DFT results

Within PBEsol, hexagonal GaCdHf4N2 (space group P-6m2) is found to have a heat of formation of -1.16 eV atom⁻¹. Within HSE06, orthorhombic Ag3Ti2 (space group Cmcm) is found to have a heat of formation of 0.04 eV atom⁻¹.